Calculated properties

Crystal & System & Method & Remark & Binding-energy shift of the Hf 4f photoemission peak from its position in the defect-free material [eV] & Initial-state component of the hafnium 4f XPS chemical shift, referenced to the defect-free host [eV] & ΔE$_{B}$(Hf 4f) due to final-state effects (vs. the pristine host) [eV] \\
\hline
baddeleyite-type hafnium(IV) oxide & Hf self-interstitial (Hf$_{i}$), charge +4, atom: Hf with 7 O at 1.96 to 2.36 Å and 1 Hf at 2.67 Å, bonded to the defect's own Hf & r2SCAN ΔSCF & such values missed their lab check, which had only other elements; the frozen core may make Hf's shifts 10 to 20% too large & 0.94 & 1.00 & -0.06 \\